DFT results

hexagonal CsSnSb [P6_3mc, #186] / HSEsol / total magnetic moment per atom: 0.00 μB/atom
trigonal LiMnTiI6 [P312, #149] / r²SCAN+U+rVV10 / calculated density: 5.01 g/cc / E_compound − E_competing phases: 71 meV atom⁻¹
monoclinic K2AgF6 [C2/m, #12], compare: mixture / PBE against the same mixture / PBE energy relative to the mixture of competing phases: -24 meV atom⁻¹
monoclinic ordered BeBr0.5Cl1.5 [P2_1, #4] / hybrid DFT (HSE06) / formation enthalpy: -1.45 eV/atom
rhombohedral SrSnN2 [R-3m, #166] / DFT (r2SCAN) / calculated density: 6.73 g/cc / E_compound − E_competing phases: 78 meV atom⁻¹
B2 HoCd / DFT (r2SCAN) / calculated density: 9.06 g/cc / total density of states (TDOS) at E_F: 0.81 per eV per atom
Cs2AgF6 [Cmcm] / DFT (PBEsol) / calculated minimum vertical gap between the valence and conduction bands: 0.36 eV
rhombohedral BaRhO3 (barium rhodate) [R-3c, #167] / DFT (r2SCAN) / largest atom-resolved magnetic moment: 0.50 Bohr magnetons / μ_0M: 0.18 T / absolute spin polarisation at the Fermi level: 83 % / ferromagnetic stabilization energy relative to the lowest competing magnetic order: 5 meV per magnetic atom